Calculated properties

| Crystal | Case | Method | Remark | ε_⊥(0) relative to c at fixed strain | Static k value along c at fixed strain |
|---|---|---|---|---|---|
| wurtzite GaN with 8.33% Zn and 8.33% Zr on the cation sublattice | (0001) film, 0% biaxial strain, one Ga40Zn4Zr4N48 SQS | PBEsol | not checked against measurements | 11.05 | 13.79 |
| wurtzite GaN with 8.33% Li and 16.7% Si on the cation sublattice | fully relaxed, single Ga36Si8Li4N48 SQS | HSE06 | not checked against measurements | 9.44 | 10.11 |
| wurtzite AlN with Ca on 8.33% of the cation sites and Zr on 8.33% of the cation sites | (0001) film at +3% biaxial strain, one quasi-random Al40Ca4Zr4N48 cell | r2SCAN | not checked against measurements | 9.66 | 12.36 |
| B4-type AlN with 16.7% of its cation sites occupied by In, columnar dopant ordering along the c axis | Al40In8N48 supercell, zero stress | r2SCAN+rVV10 | - | 8.40 | 9.89 |
| AlN (wurtzite), Y content 33.3% of cation sites | (0001) film, -2% biaxial strain, one Al32Y16N48 SQS | LDA | not checked against measurements | 10.73 | 13.00 |
| wurtzite GaN with Er on 8.33% of the cation sites | stress-free, one quasi-random Ga44Er4N48 cell | LDA | not checked against measurements | 10.16 | 11.54 |
| wurtzite Ga0.75Sc0.25N with Gd on 8.33% of the cation sites | stress-free, one quasi-random Ga32Sc12Gd4N48 cell | PBEsol | not checked against measurements | 11.63 | 14.84 |
| Al0.67Sc0.33N (wurtzite), B content 16.7% of cation sites | (0001) film, +1% biaxial strain, one Al24Sc16B8N48 SQS | r2SCAN+rVV10 | not checked against measurements | 11.10 | 17.23 |
| B4-type AlN with 50% of its cation sites occupied by Sc, columnar dopant ordering along the c axis | Al24Sc24N48 supercell, zero stress | PBEsol | - | 10.97 | 21.92 |
| wurtzite AlN co-doped with Ca on 2.08% of cation sites and O on 2.08% of anion sites | fully relaxed, single Al47CaN47O SQS | r2SCAN+rVV10 | - | 7.81 | 9.32 |
| AlN (wurtzite), Y content 8.33% of cation sites | (0001) film, -3% biaxial strain, one Al44Y4N48 SQS | r2SCAN+rVV10 | not checked against measurements | 8.13 | 9.61 |
| wurtzite GaN with Sc on 33.3% of the cation sites, with the dopants confined to every second basal plane | stress-free, Ga32Sc16N48 cell | LDA | not checked against measurements | 11.22 | 12.66 |
| wurtzite-structure Zn0.67Mg0.33O with 2.08% cation-site occupancy by cerium and 2.08% charge-compensating metal-site vacancies | fully relaxed, single Zn30Mg16CeO48 SQS | HSE06 | not checked against measurements | 7.91 | 8.73 |
| vacancy-compensated Zn-doped wurtzite GaN (Zn on 12.5% of cation sites, vacancies on 4.17% of N sites) | fully relaxed, single Ga42Zn6N46 SQS | PBEsol | not checked against measurements | 10.43 | 11.48 |
| wurtzite AlN with 8.33% Be and 8.33% Hf on the cation sublattice | fully relaxed, single Al40Be4Hf4N48 SQS | LDA | - | 9.01 | 12.80 |
| wurtzite AlN with Sc on 16.7% of the cation sites | (0001) film at -1% biaxial strain, one quasi-random Al40Sc8N48 cell | r2SCAN | not checked against measurements | 8.51 | 10.55 |
| w-AlN | (0001)-oriented film, 0% biaxial strain | LDA | not checked against measurements | 8.05 | 9.53 |
| AlN (wurtzite), Er content 41.7% of cation sites | fully relaxed, single Al28Er20N48 SQS | PBEsol | - | 10.77 | 13.98 |
| vacancy-compensated Li-doped wurtzite ZnO (Li on 8.33% of cation sites, vacancies on 4.17% of O sites) | fully relaxed, single Zn44Li4O46 SQS | PBEsol | not checked against measurements | 9.34 | 10.32 |
| AlN (wurtzite), Ga content 83.3% of cation sites | fully relaxed, single Ga40Al8N48 SQS | PBEsol | - | 9.76 | 10.86 |
| wurtzite AlN with Mg on 37.5% of the cation sites and Mo on 12.5% of the cation sites | stress-free, one quasi-random Al24Mg18Mo6N48 cell | HSE06 | an electronic state is unsure | 10.57 | 16.28 |
| wurtzite GaN with 8.33% Zn and 8.33% Si on the cation sublattice | (0001) film, -2% biaxial strain, one Ga40Zn4Si4N48 SQS | r2SCAN | not checked against measurements | 9.30 | 10.76 |
| wurtzite GaN with 25% Zn and 25% Zr on the cation sublattice | fully relaxed, single Ga24Zn12Zr12N48 SQS | HSE06 | not checked against measurements | 11.57 | 20.65 |
| wurtzite AlN with Sc on 50% of the cation sites | stress-free, one quasi-random Al24Sc24N48 cell | HSE06 | - | 9.95 | 17.71 |